r²SCAN+rVV10 run on LiScPo2 (P-3m1) finished: energy separation between the two highest valence bands = 0.00 eV
DFT-r2SCAN run on KTl2PaF8 (I-4m2, no. 119) finished: energy separation between the two highest valence bands = 0.20 eV
DFT-r2SCAN run on NaTiGe(PO4)3 (R-3, no. 148) finished: energy separation between the two highest valence bands = 0.00 eV
DFT-r2SCAN run on AgBi2RhO6 (R3, no. 146) finished: energy separation between the two highest valence bands = 0.33 eV
r²SCAN+rVV10 run on C8H10Cl2N6Zn (C2/c, no. 15) finished: energy separation between the two highest valence bands = 0.00 eV
DFT-r2SCAN run on Li4BeH6 (Cc, no. 9) finished: energy separation between the two highest valence bands = 0.00 eV
r²SCAN+rVV10 run on Fr3Sb (Fm-3m, no. 225) finished: energy separation between the two highest valence bands = 0.00 eV
r²SCAN+rVV10 run on K3Sm3HfS8 (R-3m, no. 166) finished: energy separation between the two highest valence bands = 0.00 eV
DFT-r2SCAN run on TaNbO5 (Pnma, no. 62) finished: energy separation between the two highest valence bands = 0.00 eV
DFT-r2SCAN run on hexagonal perovskite BaLa4Ti4O15 finished: energy separation between the two highest valence bands = 0.00 eV
r²SCAN+rVV10 run on Ag(NH3)2F·2NH3 (Pnna, no. 52) finished: energy separation between the two highest valence bands = 0.00 eV
DFT-r2SCAN run on LiSr4B3N6 (Im-3m, no. 229) finished: energy separation between the two highest valence bands = 0.00 eV
r²SCAN+rVV10 run on C3H10N2O3 (P2_1/c, no. 14) finished: energy separation between the two highest valence bands = 0.00 eV
DFT-r2SCAN run on CsXeF7 (P2_13, no. 198) finished: energy separation between the two highest valence bands = 0.00 eV
DFT-r2SCAN run on LiRa2AtO6 (Fm-3m, no. 225) finished: energy separation between the two highest valence bands = 0.00 eV
r²SCAN+rVV10 run on Cu2BeGeTe4 (I-4, no. 82) finished: energy separation between the two highest valence bands = 0.00 eV
r²SCAN+rVV10 run on C9H9Cl3 (P-1) finished: energy separation between the two highest valence bands = 0.01 eV
DFT-r2SCAN run on CsLiBaF4 (Cmcm, no. 63) finished: energy separation between the two highest valence bands = 0.00 eV
DFT-r2SCAN run on NaMg2GaS4 (I-42m) finished: energy separation between the two highest valence bands = 0.08 eV
r²SCAN+rVV10 run on Pb(SCN)2 (C2/c, no. 15) finished: energy separation between the two highest valence bands = 0.02 eV
r²SCAN+rVV10 run on PrNdO2Br2 (P4mm, no. 99) finished: energy separation between the two highest valence bands = 0.00 eV
r²SCAN+rVV10 run on Sr3Sc2Bi4 (C2/m) finished: energy separation between the two highest valence bands = 0.00 eV
r²SCAN+rVV10 run on C18H14BrNO2S (P-1) finished: energy separation between the two highest valence bands = 0.00 eV
DFT-r2SCAN run on AcAgCr2O8 (P-3m1, no. 164) finished: energy separation between the two highest valence bands = 0.00 eV
DFT-r2SCAN run on YBi(BO3)2 (R-3, no. 148) finished: energy separation between the two highest valence bands = 0.78 eV
DFT-r2SCAN run on SrB2S4 (P21/c) finished: energy separation between the two highest valence bands = 0.00 eV
r²SCAN+rVV10 run on C13H10Br2N2O (P21212) finished: energy separation between the two highest valence bands = 0.00 eV
r²SCAN+rVV10 run on SbOCl (C2/m, no. 12) finished: energy separation between the two highest valence bands = 1.15 eV
r²SCAN+rVV10 run on C9H16O4 (P-1, no. 2) finished: energy separation between the two highest valence bands = 0.04 eV
DFT-r2SCAN run on CaBiF5 (C2/c, no. 15) finished: energy separation between the two highest valence bands = 0.42 eV
r²SCAN+rVV10 run on Tl2PbZrS4 (C2/c, no. 15) finished: energy separation between the two highest valence bands = 0.73 eV
r²SCAN+rVV10 run on C16H12O (P-1, no. 2) finished: energy separation between the two highest valence bands = 0.06 eV